Task: estimate the r2SCAN+rVV10 result for the fluorite-structured SrF2(111)–Fe(110) interface.
Answer: interfacial distance 2.33 Å